Simulation summary

Calculations on HfO2:Nb,N (P21/c monoclinic) with 6.25% cation-site Nb and 3.12% anion-site N (zero external stress, random alloy modelled by one Hf30Nb2O62N2 SQS) with hybrid DFT (HSE06) yield an average clamped static dielectric constant of 18.0, a lowest principal clamped static permittivity ε^S of 14.6, an intermediate principal component of the static permittivity tensor (clamped) of 19.1 and a highest principal component of the static clamped-strain permittivity of 20.3.
Calculations on Sr-doped monoclinic HfO2 (P21/c) with Sr on 9.38% of cation sites and charge-compensating vacancies on 4.69% of O sites (zero external stress, random alloy modelled by one Hf29Sr3O61 SQS) with hybrid DFT (HSE06) yield an average clamped static dielectric constant of 17.1, a lowest principal clamped static permittivity ε^S of 15.0, an intermediate principal component of the static permittivity tensor (clamped) of 17.5 and a highest principal component of the static clamped-strain permittivity of 18.9.
With DFT-PBEsol, we obtain for Ruddlesden-Popper Ba2TiO4 ((001) film at +2% biaxial strain, space group Cmcm, the ideal Ruddlesden-Popper cell's axes a ≤ b, single domain at 0 K and fixed strain) (remark: the same calculation in r2SCAN+rVV10 missed its lab check) an average static dielectric constant of 34.2, an out-of-plane static dielectric constant of 19.2, a static relative permittivity along the a axis of 41.7, a static dielectric constant along b of 41.7 and a total (ionic + electronic) dielectric constant in the c direction of 19.2.
Calculations on rutile TiO2 with 2 Sc for Ti and 2 Cl for O in 8 formula units (lowest arrangement found, stress-free, space group Imma, the ideal rutile cell's axes a ≤ b, single domain at 0 K and fixed strain) with DFT-PBEsol (remark: the same calculation in r2SCAN+rVV10 missed its lab check; a very soft mode makes the permittivity uncertain along one axis; functionals disagree over twofold along one direction; its symmetry isn't settled; undoped rutile TiO2 comes out much too soft) yield an average static dielectric constant of 610, a static relative permittivity along the a axis of 890, a static dielectric constant along b of 890 and a total (ionic + electronic) dielectric constant in the c direction of 60.4.
Calculations on tetragonal (P42/nmc) HfO2 with Ca on 3.12% of the cation sites and compensating vacancies on 1.56% of the O sites (clamped to the polar phase's (001) plane at -1% biaxial strain, in its own lowest orientation, one quasi-random Hf31CaO63 cell) with DFT (r2SCAN) (remark: the same calculation in r2SCAN+rVV10 missed its lab check; the tetragonal cell is distorted, and is tetragonal only on average; linear only in small fields; functionals disagree widely) yield an average clamped static dielectric constant of 29.4, an ε_⊥ at constant strain (4-fold axis in-plane) of 36.8, a lowest principal clamped static permittivity ε^S of 20.7, an intermediate principal component of the static permittivity tensor (clamped) of 28.3 and a highest principal component of the static clamped-strain permittivity of 39.2.
Calculations on polar orthorhombic (Pca21) Hf0.5Zr0.5O2 with Y on 3.12% of the cation sites and Ta on 3.12% of the cation sites (stress-free, one quasi-random Hf15Zr15YTaO64 cell) with DFT-PBEsol yield an average clamped static dielectric constant of 24.5, a clamped static relative permittivity along a (long axis) of 21.5, a static dielectric tensor component ε_22 at constant strain of 27.1 and a polar-axis (c) static dielectric constant, strain-clamped of 24.9.
With hybrid DFT (HSE06), we obtain for Cd-doped, O-deficient tetragonal Hf0.5Zr0.5O2 (P42/nmc) with Cd on 6.25% of cation sites and compensating vacancies on 3.12% of O sites (zero external stress, random alloy modelled by one Hf15Zr15Cd2O62 SQS) (remark: the same calculation in r2SCAN+rVV10 missed its lab check; the tetragonal cell is distorted, and is tetragonal only on average) an average clamped static dielectric constant of 33.2, a lowest principal clamped static permittivity ε^S of 24.7, an intermediate principal component of the static permittivity tensor (clamped) of 30.9 and a highest principal component of the static clamped-strain permittivity of 43.9.
With DFT (r2SCAN), we obtain for polar orthorhombic (Pca21) ZrO2 with Sc on 6.25% of the cation sites and compensating vacancies on 1.56% of the O sites ((111) film, -3% biaxial strain, one Zr30Sc2O63 SQS) (remark: not checked against measurements) an average clamped static dielectric constant of 24.7, a low-frequency dielectric constant along the growth direction at constant strain of 25.5, an orientationally averaged ε_∞ of 4.99, a clamped static relative permittivity along a (long axis) of 20.3, a static dielectric tensor component ε_22 at constant strain of 24.6 and a polar-axis (c) static dielectric constant, strain-clamped of 29.2.
Calculations on tetragonal ZrO2 (P42/nmc) whose O sites are 1.56% vacant, uncompensated (in its most stable orientation for a coherent match to the (111) plane of the polar polymorph under -2% biaxial strain, Zr32O63 supercell) with DFT (LDA) (remark: the same calculation in r2SCAN+rVV10 missed its lab check) yield an average clamped static dielectric constant of 40.4, an out-of-plane static permittivity at fixed strain, fourfold axis about 55° from the film normal of 51.8, a lowest principal clamped static permittivity ε^S of 20.3, an intermediate principal component of the static permittivity tensor (clamped) of 37.0 and a highest principal component of the static clamped-strain permittivity of 63.7.
Calculations on t-phase (P42/nmc) ZrO2 with Gd and Sc dopants on 3.12% and 3.12% of the cation sites and compensating vacancies on 1.56% of the O sublattice (zero external stress, random alloy modelled by one Zr30GdScO63 SQS) with hybrid DFT (HSE06) (remark: the same calculation in r2SCAN+rVV10 missed its lab check) yield an average clamped static dielectric constant of 47.8, a lowest principal clamped static permittivity ε^S of 19.8, an intermediate principal component of the static permittivity tensor (clamped) of 61.0 and a highest principal component of the static clamped-strain permittivity of 62.6.
With DFT (r2SCAN), we obtain for HfO2 with the monoclinic P21/c structure, N incorporated on 3.12% of anion sites, O-site vacancies (1.56%) providing charge compensation (Hf32O61N2 supercell, cell shape and volume relaxed to zero stress) an average clamped static dielectric constant of 17.7, a lowest principal clamped static permittivity ε^S of 15.0, an intermediate principal component of the static permittivity tensor (clamped) of 18.5 and a highest principal component of the static clamped-strain permittivity of 19.5.
With r2SCAN+rVV10, we obtain for Al-doped, O-deficient tetragonal HfO2 (P42/nmc) with Al on 12.5% of cation sites and compensating vacancies on 3.12% of O sites (Hf28Al4O62 SQS supercell, one configuration, matched to the polar phase's (111) plane at 0% biaxial strain, own lowest-energy orientation) (remark: this method missed its lab check; the tetragonal cell is distorted, and is tetragonal only on average) an average clamped static dielectric constant of 23.0, an out-of-plane static permittivity at fixed strain, fourfold axis about 55° from the film normal of 23.2, a lowest principal clamped static permittivity ε^S of 18.1, an intermediate principal component of the static permittivity tensor (clamped) of 23.6 and a highest principal component of the static clamped-strain permittivity of 27.4.